Simulation summary

We ran r2SCAN on BaCaPd<sub>2</sub>O<sub>5</sub> (space group R3, no. 146) and found that its mass density is 5.70 g cm⁻³, its formation energy with respect to competing phases is 119 meV per atom, its E<sub>coh</sub> per atom is 4.63 eV atom⁻¹ and its DOS(E<sub>F</sub>) is 0.28 per eV per atom.
We ran r²SCAN+rVV10 on GeMoO<sub>5</sub> (space group P2<sub>1</sub>/c, no. 14) and found that its mass density is 5.49 g cm⁻³, its formation energy with respect to competing phases is 51 meV per atom and its E<sub>coh</sub> per atom is 5.43 eV atom⁻¹.